First-principles data

| Formula | Symmetry | Method | Shear modulus (VRH average) [GPa] | Aggregate Young's modulus Y (VRH) [GPa] | ν (Hill average) | Speed of sound (longitudinal, polycrystalline) [km/s] | Polycrystalline shear wave velocity [km/s] | Debye temperature from elastic constants [K] |
|---|---|---|---|---|---|---|---|---|
| orthorhombic Cs2Ni3Te4 | Fmmm | PET-OMat-S (machine-learned potential) | 6.18 | 16.42 | 0.329 | 2.121 | 1.071 | 111.9 |